Calculations on Y2MgIrO6 (yttrium magnesium iridium oxide) (No. 14) with DFT-r2SCAN yield an average on-site IFC (Y) of 199 N/m, an average on-site IFC (Mg) of 191 N/m, an average on-site IFC (Ir) of 626 N/m and an average on-site IFC (O) of 199 N/m.
Calculations on brannerite-type MgO6V2 (at 300 kelvin) with DFT-r2SCAN yield a phononic part of the thermal conductivity of 5.1 W/(m·K), an isotopically pure lattice thermal conductivity of 5.2 W/(m·K), a κ_L at 100 nm grain size of 4.5 W/(m·K), a lattice thermal diffusivity of 1.9 mm²/s, a volumetric heat capacity at constant volume of 2.65 MJ/(m³ K) and a heat-capacity-weighted mean anharmonic linewidth relative to frequency (%) of 3.2.
In experiments on Nb (Im-3m), the linear thermal expansion coefficient is 7.31 10⁻⁶/K (293 K). Calculations on Nb (Im-3m) with DFT-r2SCAN yield an average linear thermal expansion coefficient at 100 K of 5.8 ppm/K, an average linear thermal expansion coefficient at 200 K of 7.6 ppm/K, an average linear thermal expansion coefficient at room temperature of 8.1 ppm/K, an average linear thermal expansion coefficient at 400 K of 8.3 ppm/K, an average linear thermal expansion coefficient at 500 K of 8.4 ppm/K and an average linear thermal expansion coefficient at 700 K of 8.6 ppm/K.
Calculations on TlSmTe2 (thallium samarium telluride) (No. 166) with r2SCAN+rVV10 yield a nearest-neighbour bond length d(Sm–Te) of 3.14 Å and a nearest-neighbour bond length d(Tl–Te) of 3.43 Å.
Calculations on YIn(BO3)2 (R-3) with DFT-r2SCAN yield an rms vibrational amplitude of yttrium in the c direction at 298 K of 0.068 Å, a u_rms of Y perpendicular to c at 298 K of 0.074 Å, an rms vibrational amplitude of indium in the c direction at 298 K of 0.068 Å, a u_rms of In perpendicular to c at 298 K of 0.065 Å, an rms vibrational amplitude of boron in the c direction at 298 K of 0.080 Å and a u_rms of B perpendicular to c at 298 K of 0.069 Å.
With DFT-r2SCAN, we obtain for high-temperature monoclinic BiO4P (at 600 kelvin) a frequency ω at which the normalized cumulative κ_L of 100 nm grains reaches 50% of 61 cm^-1 and a frequency ω at which the normalized cumulative κ_L of 100 nm grains reaches 90% of 528 cm^-1.
Calculations on hole carriers in AsCuSSi (No. 160) with r2SCAN with spin–orbit coupling (remark: The undoped crystal's own electrons and holes change the coefficient by 10 μV/K or more up to 10¹⁹ per cm³ at 600 K and up to 10²⁰ at 900 K, and the second set's often at heavier doping and lower temperature too. Those values, of which some even have their sign reversed, hang on the gap, and on giving electrons and holes the same relaxation time. r2SCAN usually makes a gap too narrow. HSE06 gives these bands a gap of 0.99 eV) yield a S (600 K, doping 1e+18 cm⁻³) of -105 uV/K, a S (600 K, doping 1e+19 cm⁻³) of 325 uV/K, a S (600 K, doping 1e+20 cm⁻³) of 233 uV/K and a S (600 K, doping 1e+21 cm⁻³) of 80 uV/K.
Calculations on L12 Mn3Sb (No. 221) with DFT-r2SCAN (remark: without LO-TO splitting) yield a highest-frequency Γ mode without LO–TO splitting of 226 cm^-1.
With DFT-r2SCAN, we obtain for Cu2GeS4Sr (No. 154) a maximum phonon frequency of 413 cm^-1, a highest Γ-point LO phonon wavenumber of 413 cm^-1, an average phonon wavenumber of 194 cm^-1, a Debye temperature θ_D from the average phonon frequency of 371 K, a largest phonon DOS gap of 38 cm^-1 and a ZPVE of 36.0 meV/atom.
With DFT-r2SCAN, we obtain for delafossite AgInO2 (No. 166) a pressure derivative of the highest mode frequency of 6.6 cm-1/GPa, a mode gamma of the highest-energy phonon of 1.33, a minimum mode Grüneisen parameter for frequencies at or above 50 cm-1 of -0.7 and a bulk modulus (K) of 122 GPa.
Calculations on YCoAl2 intermetallic (No. 63) with DFT-r2SCAN yield a ρ(300 K) of 36.0 μΩ-cm.
With r2SCAN+rVV10, we obtain for CuGeO3 (C2/m) a maximum phonon frequency of 860 cm^-1, a highest Γ-point LO phonon wavenumber of 851 cm^-1, an average phonon wavenumber of 393 cm^-1, a Debye temperature θ_D from the average phonon frequency of 753 K, a largest phonon DOS gap of 34 cm^-1 and a ZPVE of 73.0 meV/atom.
Calculations on La2NCl3 (Ibam) with DFT-r2SCAN (remark: has imaginary modes) yield a largest imaginary phonon frequency of -13 cm^-1 and a maximum phonon frequency of 565 cm^-1.
With HSE06 with spin–orbit coupling, we obtain for hole carriers in Ba2HfS4 (barium hafnium sulfide) (No. 139) a S (300 K, doping 1e+18 cm⁻³) of 595 uV/K, a S (300 K, doping 1e+19 cm⁻³) of 398 uV/K, a S (300 K, doping 1e+20 cm⁻³) of 215 uV/K and a S (300 K, doping 1e+21 cm⁻³) of 100 uV/K.
With HSE06 with spin–orbit coupling, we obtain for Bi4GeTe7 (P-3m1) a σ/τ (undoped, 300 K) of 0.53 ×10¹⁸ per Ω m s, a σ/τ (undoped, 600 K) of 1.8 ×10¹⁸ per Ω m s and a σ/τ (undoped, 900 K) of 3.7 ×10¹⁸ per Ω m s.
With DFT-r2SCAN, we obtain for RbSiH3 (P21/m) (remark: without LO-TO splitting) a highest-frequency Γ mode without LO–TO splitting of 1953 cm^-1.